DFT results

Formula; Space group; Case; Theory; Cell volume per atom [Å3/atom]
trigonal InGa3TeSe3; P3m1, no. 156; biaxial ε∥ = -1.5%, (0001) plane; r2SCAN+rVV10; 27